formula	symmetry	case	theory	RPBE equilibrium volume [Å³ per atom]	RPBE formation energy [eV/atom]
Hf<sub>4</sub>Zr<sub>16</sub>O<sub>37</sub>S	P1, #1	compare: mixture	RPBE	12.95	-3.075